Calculated properties

compound, symmetry, theory, result, lab value
V2AsC MAX phase, -, DFT-HSE06, computed band gap 0.00 eV, "band gap = 0 eV (MAX phase, a metal, no gap)"
trigonal ZrTiSe3Te, #156, r2SCAN+rVV10, density of states within about 0.2 eV of the Fermi level 0.212 states/eV per atom, -
Mg2Zn4S3Se3, P2/m, SevenNet-0 (machine-learned potential), lowest optical phonon at the zone centre (negative if imaginary) -90.60 cm⁻¹, -
tetragonal La2NiP2, #139, DFT-r2SCAN, density 5.322 g/cm³; mean distance to the nearest neighbour 2.421 Å; lattice constant a 4.221 Å; lattice constant c 13.96 Å; mean distance from the P site to its first shell of neighbours 2.128 Å, -